First-principles data

LDA against the same structure predicts that Bi₂Pd in No. 58 (compare: structure) has a total energy in the local density approximation minus that of the lower structure in the attempt's report of 46 meV/atom. LDA against the same structure predicts that antifluorite Ca₂Si (compare: structure) has a total energy in the local density approximation minus that of the lower structure in the attempt's report of 43 meV/atom. LDA against the same structure predicts that rutile NbO₂ (compare: structure) has a total energy in the local density approximation minus that of the lower structure in the attempt's report of 30 meV/atom. LDA against the same structure predicts that BiRhTb in No. 186 (compare: structure) has a total energy in the local density approximation minus that of the lower structure in the attempt's report of 56 meV/atom. LDA against the same structure gives FePO₄ in No. 21 (compare: structure) a total energy in the local density approximation minus that of the lower structure in the attempt's report of 49 meV/atom.